formula; space group; functional; remark; bulk modulus [GPa]
Ta3Hf2As4; Cm; PET-MAD-S 1.6 (machine-learned potential); -; 107
Fe9Co2Mn; P4/mmm; PBEsol; doubtful; 219